According to optB88-vdW//rev-vdW-DF2, CpH* on TiN(100) (N/Ti termination) (remark: the same calculation in rev-vdW-DF2 missed its lab check on binding energies) has a harmonic-oscillator adsorption free energy at 10 Pa, 200 °C of 0.42 eV, a harmonic-oscillator adsorption free energy at 10 Pa, 300 °C of 0.66 eV and a harmonic-oscillator adsorption free energy at 10 Pa, 400 °C of 0.90 eV. According to r2SCAN, complex of one Au atom on an Al site and one Al vacancy in Al1 Au1 in P2₁/m, No. 11 (cell_angle_beta 92) (remark: not checked against measurements; a lower path may exist) has a migration volume V_m across (100) of 5.9 Å3, an attempt frequency ν* from harmonic transition-state theory (Vineyard), across (100) of 11 THz and a saddle-point imaginary frequency ν_i, absolute value, for the hop across (100) of 1.9 THz. According to rev-vdW-DF2 on r²SCAN+rVV10 geometries, one triplet O2 molecule in hydrogenated amorphous silicon carbonitride (SiCN:H) with 21% H (modelled as Si46N32C26H28) (at one cell's bottleneck, in a ring of 11 Si, 7 C and 4 N atoms, centred 1.83 Å from the nearest atom of the undisturbed glass, closest contact O to H 1.95 Å) (remark: not checked against measurements; the glass is a bond-switching model; the search can miss sites where the gas takes an electron or reacts; for the intact gas, which may also react with the glass) has an activation energy for permeation, from the gas phase to the top of the easiest path through the glass of 0.45 eV and an overall diffusion barrier along the optimal minimum-energy path (MEP) through the glass, referenced to the lowest-energy site of 0.72 eV. At the r2SCAN level, interstitial H near the interface of monoclinic HfO2(001) on amorphous SiO2 (4.4 Å into the amorphous SiO2 from interface 2, bonded to 1 O at charge +1, bonded to 1 Si at charge -1) (remark: one site in one model; shallow levels aren't counted; its depth differs with its charge) shows a stable charge state with the Fermi level at the VBM of monoclinic HfO₂ of 1 e and a stable charge with the Fermi level at the CBM of monoclinic HfO₂ of -1 e. At the transition-state theory on r²SCAN+rVV10 level, the reaction [C5H7O2]* + Ru(tmm)(CO)3 → [C5H7O2]Ru(tmm)(CO)2* + CO (Ru(tmm)(CO)3 = tricarbonyl(trimethylenemethane)ruthenium) at a full inhibitor layer of acetylacetone (enol) (bound by Hacac + OH* → C5H7O2* + H2O; 2.8 per nm²), less one molecule per cell, on Cu₂O(100) slab with 5.6 bridge-bonded OH per nm² (native Cu oxide model) (1.43 nm² supercell, gas pressure 10 Pa) (remark: not checked against measurements; an unconfirmed saddle; with estimated vibrations) shows a log10 of the attempt frequency for reaction from the adsorbed state in s⁻¹ at 250 °C of 12.4 and a decadic logarithm of the rate coefficient in s⁻¹ for reaction out of the adsorbed state at 250 °C of -8.0. At the HSE06 level, a nearest-neighbor Sn_In–Li_Zn pair in Ga1 In1 O4 Zn1 in P2/m, No. 10 (ordered cation arrangement, most stable geometry at each charge q) (remark: not checked against measurements) shows a V_rel (q = 0) of -4.1 Å3, a rate of change of formation energy with (001) in-plane biaxial tensile strain at charge 0 of 55 meV/% and a ∂E_form/∂ε for [100] uniaxial loading with free lateral relaxation, tensile strain positive, charge 0 of 16 meV/%. At the r²SCAN on r²SCAN+rVV10 geometries level, a C atom (bonded to H and 2 C, and to N of the surface) of intact adsorbed RuCp2 on clean β-Si₃N₄(0001) surface (adsorbate coverage of 0.67 per nm²) (remark: the surface is metastable, as it has a lower form; partly dissociated, with a bond stretched by over 18%) shows a ground-state q_Bader(C) of 0.43 e, a Bader charge of C with the core hole (hole charge included) of -0.72 e and a change in adsorbate Bader electron population from the ground state to the core-hole state (overestimates electron transfer) of 0.71. At the transition-state theory on optB88-vdW//r²SCAN+rVV10 (no better than guessing on published processes) level, the initial uptake of PCl3 with no inhibitor on Cl-passivated Si(100)-2×1 surface (one Cl per dimer atom) relative to amorphous SiO₂ with 4.1 OH groups per nm² (10 Pa precursor partial pressure) (remark: r2SCAN+rVV10 missed its lab check on sticking probabilities; first steps on ideal surfaces, not a film's selectivity; one patch of a glass that a learned potential made; the limits are for a further step that takes 1 s or no time; the slab has a lower form; this approach missed its lab check on selectivity) shows a lower limit of the log10 uptake rate ratio (Cl-terminated Si/SiO₂) at 400 °C of -16.4, a lower limit of the log10 uptake rate ratio (Cl-terminated Si/SiO₂) at 500 °C of -16.0, a lower limit of the log10 uptake rate ratio (Cl-terminated Si/SiO₂) at 600 °C of -15.8, an upper limit of log10 selectivity (ratio of uptake rates) for Cl-terminated Si over SiO₂ at 400 °C of -8.9, an upper limit of log10 selectivity (ratio of uptake rates) for Cl-terminated Si over SiO₂ at 500 °C of -7.7 and an upper limit of log10 selectivity (ratio of uptake rates) for Cl-terminated Si over SiO₂ at 600 °C of -6.8.